First-principles data

Calculations on a (10-10) film of ZnO (about 11 Å thick, with Mg for the outermost Zn) with HSE06@PBE yield a calculated band gap of 2.82 eV.
With BLYP, we obtain for rhombohedral ZnSnAsSb(11$\bar{2}$0) surface (space group R3m, No. 160) (film thickness 10.6 Å) a calculated band gap of 0.39 eV.